Task: estimate the r2SCAN + transition-state theory result for H at an interstitial site in amorphous Ga-Zn oxide (Ga:Zn = 1:1 at. ratio) (structure 5, 162 atoms per cell) (remark: a learned potential made the glass; not checked against measurements).
Answer: D(H⁺)/D(D⁺) at 100 °C 1.8, D(H⁺)/D(D⁺) at 200 °C 1.5, D(H⁺)/D(D⁺) at 300 °C 1.4 and D(H⁺)/D(D⁺) at 400 °C 1.4